Computed values

| Compound | Symmetry | Case | Functional | Remark | Substitution energy E_sub [eV] |
|---|---|---|---|---|---|
| A15 IrV3 | Pm-3n | Ge_Ir defect, 1 in every 8 substituted | PBEsol | - | 0.6 |
| HfZr2Se2Te4 | P1 | Sb substituting for Te (site 1 of 4), 1 in 16 | PET-MAD-S 1.6 (machine-learned potential) | doubtful: it includes the strain energy of another functional's geometry | 1.6 |
| HgTe (mercury telluride) | F-43m | Ge_Te defect, 1 in every 27 substituted | r2SCAN | - | 1.8 |
| Cd8Se3Te5 | Cm | Mn substituting for Cd (site 5 of 5), 1 in 16 | PBEsol | - | 0.8 |
| ScHfIrRh | F-43m | Ag substituting for Rh, 1 in 8 | SOGGA | doubtful: it includes the strain energy of another functional's geometry | 1.5 |
| Al6Fe5 | C2/m | Mn_Fe defect (8-fold site), 1 in every 15 substituted | PET-OMat-S (machine-learned potential) | - | 0.3 |
| GaIn5PSb5 | Cm | Mg_In defect (site 1 of 5), 1 in every 15 substituted | r2SCAN | - | 0.0 |
| ZnSr2S3 | Pnma | Cd_Zn defect, 1 in every 8 substituted | LDA | doubtful: it includes the strain energy of another functional's geometry | 0.6 |
| AlB2 | P6/mmm | Ga substituting for B, 1 in 48 | optB86b-vdW | doubtful: it includes the strain energy of another functional's geometry | 3.3 |
| VTa2TiC3 | R3m | Si_C defect (next to 3 Ta and 3 V), 1 in every 12 substituted | PBEsol | - | 1.9 |
| Sn3O4 (tritin tetroxide) | P2_1/c | Br_O defect (site 1 of 2), 1 in every 16 substituted | LDA | doubtful: it includes the strain energy of another functional's geometry | 4.1 |
| delafossite CuYO2 | R-3m | Hf_Y defect, 1 in every 7 substituted | PBEsol | - | 1.8 |
| Sn2Si3C2Ge3 | C2 | Ga_Sn defect, 1 in every 6 substituted | r2SCAN | - | -0.3 |
| wolframite-type scandium tantalate | - | Se_Sc defect, 1 in every 4 substituted | r²SCAN+D3(BJ) | - | 10.9 |
| tetradymite-type Bi2Te2Se | R-3m | Hf_Bi defect, 1 in every 14 substituted | PET-OMat-S+D3(BJ) (machine-learned potential) | - | -1.5 |
| ZnIrY | P31m | Sc_Y defect, 1 in every 9 substituted | PBEsol | - | 0.1 |
| InSiTe3 | P-31m | Lu_In defect, 1 in every 6 substituted | SCAN+rVV10 | doubtful: it includes the strain energy of another functional's geometry | -2.6 |
| 9R-barium ruthenate | - | As_Ru defect (site 2 of 2), 1 in every 6 substituted | LDA | doubtful: it includes the strain energy of another functional's geometry | 0.1 |
| ZnPd2Pt5 | I4/mmm | Al_Pt defect (next to 8 Pt and 4 Zn), 1 in every 25 substituted | optPBE-vdW | - | -2.2 |
| LuAlO3 (LuAP) | Imma | In_Al defect, 1 in every 8 substituted | PET-OMat-S (machine-learned potential) | - | 5.3 |
| Zr6NO | R-3 | As substituting for N, 1 in 4 | mBEEF | doubtful: it includes the strain energy of another functional's geometry | 2.9 |
| CuCNS | P6_3mc | I_S defect, 1 in every 8 substituted | HSE06 | doubtful: it includes the strain energy of another functional's geometry | 2.2 |
| AlWO4 | Cmmm | Au_W defect, 1 in every 4 substituted | PBEsol | - | 6.3 |
| rutile tin dioxide | P4_2/mnm | Ta_Sn defect, 1 in every 8 substituted | LDA | - | -2.8 |